DFT results

compound  system  method  remark  result
Mo at the Σ5 (210)[001] symmetric tilt grain boundary in fcc Rh  one solute atom per 0.81 nm²  DFT-PBEsol  only its sign in r2SCAN was checked against measurements  ΔW_sep per solute atom (Rice-Wang), solute at the most stable site of either fracture surface, negative for embrittlement -0.17 eV
hydroxylated wurtzite ZnO(0001) surface at a bridging OH coverage of 5.6 nm⁻²  band of the O-H stretch of OH bonded to three Zn (one mode per cell) at the reacting site after the step O-H* + MoO2Cl2 → O-MoO2Cl* + HCl, computational cell 1.1 nm² in area  DFT-PBEsol  such values missed their lab check in r2SCAN+rVV10; the slab has an unscreened polarization field; the product may have lower forms  harmonic frequency ω 3661 1/cm
low-cristobalite SiO₂ (101) facet terminated by single silanols at 4.9/nm²  C atom (in CH3Cl2HfO; bonded to 3 H and O) of the adsorbed product of the step O-HfCl3* + MeOH → O-HfCl2(OMe)* + HCl (earlier: HfCl4 binds at O-H and loses Cl as HCl), θ = 0.61 nm⁻²  r2SCAN on r2SCAN+rVV10 geometries  the product may have lower forms  initial-state Bader charge of C (no core hole) 0.51 e; C Bader charge (core-hole state, incl. hole charge) -0.52 e; extra electrons in the adsorbate's Bader volumes with the core hole relative to the ground state (overestimate of charge transfer) 0.09
GaN(0001) with three OH and one H₂O per four surface Ga atoms (one adsorbate on each)  band of the torsion of OH bonded to Ga (mixed with the Ga-O stretch of OH bonded to Ga; torsion of OH2 bonded to Ga; the highest in wavenumber of 4 such; one mode per cell), computational cell 1.0 nm² in area  DFT-PBEsol  not checked against measurements; the slab has an unscreened polarization field; rough, from few k-points  per-cell infrared absorption intensity summed over x and y in the surface plane 31 km/mol
breaking of the silicon-silicon bond in Si(OH)₃-SiH₂OH (a molecular model of silicon) by liquid water  associative route in pure H₂O, 3 explicit waters in addition to the reactants  DLPNO-CCSD(T)/CBS//B3LYP-D4 plus ωB97M-V/SMD solvation  this method missed its lab check  ΔG of the product complex vs. separated reactants (25 °C) -113.9 kJ mol⁻¹
amorphous In-Zn oxide (In:Zn = 1:3)  Zn atom (with a share of the trapped electrons; neighbours O at 1.98, 1.99 and 2.06 Å; nearest metal Zn at 2.51 Å; 1.91 Å from the defect) at an O vacancy (charge 0; the missing O was bonded to 4 Zn; nearest metals Zn at 1.5 Å, Zn at 1.9 Å, Zn at 2.2 Å, Zn at 2.3 Å and Zn at 3.3 Å)  DFT-r2SCAN  a learned potential made the glass; includes a lasting rearrangement of the glass  number of s electrons gained within the atom's sphere on introducing the defect 0.08
tantalum vacancy defect in the amorphous phase of TaB₂  averaged over the different sites  PBEsol on r2SCAN geometries  not checked against measurements; a learned potential made the glass; sites were chosen for an easy hop of the host's atom  vacancy migration barrier via a neighboring Ta atom 1.97 eV
bare TiN(100)  reaction [C5H4N]* + Ru(chd)(CO)3 → [C5H4N]Ru(chd)(CO)2* + CO (Ru(chd)(CO)3 = tricarbonyl(1,3-cyclohexadiene)ruthenium) at a full inhibitor layer of pyridine (bound by pyridine → C5H4N* + ½ H2; 4.5 per nm²), less one molecule per cell,, 1.78 nm² cell, gas at 10 Pa  transition-state theory on rev-vdW-DF2//r2SCAN+rVV10  not checked against measurements; a by-product's leaving isn't counted; a spectator ligand has slipped on or left its metal; from a constrained structure, not a true saddle; other bonds change too; with estimated vibrations  log10 of the site-normalized net reaction rate in s⁻¹ at 150 °C, with competing channels neglected -31.9; log10 of the site-normalized net reaction rate in s⁻¹ at 250 °C, with competing channels neglected -26.4; log10 of the site-normalized net reaction rate in s⁻¹ at 350 °C, with competing channels neglected -22.6
t-HfO₂:Ba (P42/nmc) with 3.12% Ba on the cation sublattice and 1.56% charge-compensating V_O on the O sublattice  polar-phase (111) in-plane lattice, ε_∥ = 0%, this phase in its lowest-energy epitaxial orientation, single quasirandom Hf₃₁BaO₆₃ supercell  r2SCAN+rVV10  not checked against measurements; the tetragonal cell is distorted, and is tetragonal only on average  short lattice constant of the pseudocubic cell 5.092 Å; intermediate pseudocubic lattice constant 5.098 Å; longest pseudocubic lattice parameter 5.118 Å
amorphous InGaZnO4 of low density (5.24 g/cm³)  O atom (bonded to 2 In and 2 Zn; 2.81 Å from the defect) at an O vacancy (charge +2; the missing O was bonded to 1 In, 1 Ga and 1 Zn; nearest metals Ga at 2.1 Å, In at 2.4 Å, Zn at 2.4 Å, Zn at 2.8 Å and In at 3.2 Å)  HSE06 on r2SCAN geometries  such values missed their lab check; a learned potential made the glass  electric quadrupole coupling constant C_Q of the O-17 nucleus 3.22 MHz
isolated Ag⁰–La⁰ atom pair  lowest-energy state found, with respect to the isolated atoms  scalar-relativistic ωB97M-V  not checked against measurements  V(r = 0.8 Å) 709.2 eV; V(r = 0.9 Å) 441.7 eV; V(r = 1 Å) 273.6 eV; V(r = 1.1 Å) 170.7 eV; V(r = 1.2 Å) 108.1 eV; V(r = 1.3 Å) 69.59 eV
the reaction SiH3* → SiH2* + H* on Cu(111)  -  rev-vdW-DF2  not checked against measurements  reaction energy with each species adsorbed separately 0.10 eV